Calculated properties

r2SCAN+U gives CaMnMo₂O₈ (space group I4̄m2) a hole effective mass in the ab plane of 3.4 m_0 and an effective mass of holes in the c direction of 13 m_0.
r2SCAN gives ScNbAs (space group P4/nmm) a stiffness matrix element C11 of 171 GPa, a stiffness matrix element C12 of 158 GPa, a stiffness matrix element C13 of 67.0 GPa, a stiffness matrix element C33 of 257 GPa, a stiffness matrix element C44 of 74.9 GPa and a stiffness matrix element C66 of 132 GPa.